[r²SCAN+SOC] LaZrTe3(001) surface (C2/m, monoclinic), 9.4 Å slab (remark: doubtful: it includes the strain energy of another functional's geometry): E_surf = 0.25 J m⁻²
[optB88-vdW] Sc7Rh2Se2, (010)-cut slab, thickness ≈ 14 Å, indices referred to the ordered cell: density of states within about 0.2 eV of the Fermi energy = 0.973 states/eV per atom
[r2SCAN] MgSc2Al9 (P4/mmm, tetragonal): length of lattice vector a = 4.088 Å, cell length c = 12.30 Å
[AM05] NaLi2CrO4 (I-42m, tetragonal), strontium incorporated on the sodium sublattice, site fraction 1/4 (remark: doubtful: it includes the strain energy of another functional's geometry): substitution energy E_sub = -2.08 eV
[HSE06] Hf2MoPtSi2 (Pmn21) (remark: doubtful: it includes the strain energy of another functional's geometry): E_form = -0.93 eV per atom
[PET-MAD-S 1.6 (machine-learned potential)] Mg3Ta2TiOs6 (Cmmm): shear sound speed (polycrystalline) = 2.496 km s⁻¹, Debye temperature derived from elastic moduli = 332.9 K
[HSE06] MgZn2S2Te (Imm2), (010) surface, 10.2 Å film: E_surf = 0.40 J m⁻²
[HSE06] Ba2BiTaO6 (C2/m, monoclinic), chromium incorporated on the bismuth sublattice, site fraction 1/4: substitution energy E_sub = -2.66 eV
[r2SCAN] Li2BaSrBi2(11-20) surface (P-3m1, trigonal), 9.9 Å slab: E_surf = 0.58 J m⁻²
[rev-vdW-DF2] Y4InSnC2 (P-6m2): density of states within about 0.4 eV of the Fermi energy = 0.573 states/eV per atom
[MGGAC] Ca2Zn2SiGe(11-20) surface (P-6m2, hexagonal), 6.3 Å slab: E_vac − EF = 4.24 eV
[SOGGA] Pd5Zn6 (C2/m), (010) surface, 12.8 Å film: E_vac − EF = 4.56 eV
[SCAN+rVV10] A15 Ti3Ir (Pm-3n, cubic): density of states within about 0.4 eV of the Fermi energy = 1.239 states/eV per atom
[r2SCAN] BaGaAlSe4 (P4/nbm, tetragonal): Hill shear modulus = 17.26 GPa, isotropic Young's modulus in the Voigt–Reuss–Hill (VRH) scheme = 43.39 GPa, elastic stiffness coefficient c11 = 47.79 GPa, elastic stiffness coefficient c12 = 16.92 GPa, elastic stiffness coefficient c13 = 15.76 GPa, elastic stiffness coefficient c33 = 81.65 GPa
[PBEsol+SOC] NbW(111) surface (Fd-3m, cubic), 18.5 Å slab: E_surf = 3.21 J m⁻²
[rVV10] MoReS3Se (Cm, monoclinic), freestanding sheet, 1 layer thick: E_form = -0.48 eV per atom
[PBEsol] BaSr2Mg (C2/m, monoclinic), silver incorporated on the magnesium sublattice, site fraction 1/8: substitution energy E_sub = -0.20 eV
[WC] galena (PbS) (Fm-3m), Mg substituting for Pb, 6.25% Mg: calculated maximum bandgap in the neighbourhood of the Fermi energy = 0.235 eV, calculated occupied-unoccupied gap = 0.235 eV; vs measured: undoped PbS (Fm-3m): band gap = 0.4 eV (298 K)
[PBEsol] CoFe (Pm-3m), (110) surface, 7.9 Å film: density of states within about 0.2 eV of the Fermi energy = 0.701 states/eV per atom, spin polarisation in the vicinity of the Fermi level = -56.51 %, highest spin moment of any atom = 2.822 μB
[PBEsol] BaMg2AuAg (I4mm, tetragonal), yttrium incorporated on the barium sublattice, site fraction 1/5: substitution energy E_sub = 0.24 eV
[r2SCAN] In3Al3P4Sb2 (P1, triclinic), neutral phosphorus monovacancy (site 2 of 4), 24-atom host supercell: mean outward NN displacement Δr around the defect = -0.109 Å, largest displacement of a host atom = 0.705 Å
[HSE06] SrAu2Al2, (100)-cut slab, ≈9-Å-thick layer with the outermost Al substituted by Ge, indices in the ordered crystal's lattice basis: E_vac − EF = 4.01 eV
[r2SCAN] RhAl3 (P42/mnm), neutral Rh vacancy, 32-atom cell, Rh-rich: formation enthalpy = 2.82 eV
[PBEsol] beta-LiPb (Pm-3m), neutral Li-on-Pb antisite, 32-atom cell, Pb-rich: formation enthalpy = 0.61 eV
[LDA] Ca3Cu2 (P4/mbm, tetragonal): density of states within about 0.4 eV of the Fermi energy = 0.678 states/eV per atom
[r²SCAN+SOC] YAg8(110) surface (I4/mmm, tetragonal), 12.4 Å slab: E_vac − EF = 4.06 eV
[LDA] V2CS(11-20) surface (R-3m, rhombohedral), 6.1 Å slab (remark: doubtful: it includes the strain energy of another functional's geometry): E_surf = 2.62 J m⁻²
[r2SCAN] In2GaP2Sb (Cm, monoclinic): calculated smallest direct gap = 0.295 eV
[PBEsol] MnSe (I-4m2, tetragonal), neutral selenium monovacancy, 32-atom host supercell: mean outward NN displacement Δr around the defect = -0.579 Å, largest displacement of a host atom = 0.583 Å
[r²SCAN+SOC] HfZr4Zn3 (P4/mmm), Ta substituting for Zr (next to 4 Hf, 4 Zn and 4 Zr), 1 in 16 (remark: doubtful: it includes the strain energy of another functional's geometry): substitution energy E_sub = 0.71 eV
[LDA] Au4Ag3Sn2(100) surface (C2/m, monoclinic), 17.5 Å slab (remark: doubtful: it includes the strain energy of another functional's geometry): E_surf = 1.17 J m⁻²
[PBEsol] K2SCl6 (Fm-3m, cubic), neutral chlorine monovacancy, vs. pure elements, 36 atoms/cell: formation enthalpy = 1.20 eV